Formula & Symmetry & Case & Method & Result \\
\hline
MgO & Fm-3m & N on O's site next to Ti on Mg's site, charge -1, spin 1, about C2 symmetry & DFT-HSE06 & total magnesium spin population 0.08 electrons; total nitrogen spin population 0.03 electrons; total oxygen spin population 0.23 electrons; total titanium spin population 1.66 electrons \\
beta-N4Si3 & P6_3/m & Mg_{Si}–P_{Si} center, defect charge 0, electron spin 1/2, point symmetry ~C1 & DD-PBE0 on HSE06 geometries & total magnesium spin population 0.00 electrons; total nitrogen spin population 0.99 electrons; total phosphorus spin population 0.00 electrons; total silicon spin population 0.01 electrons \\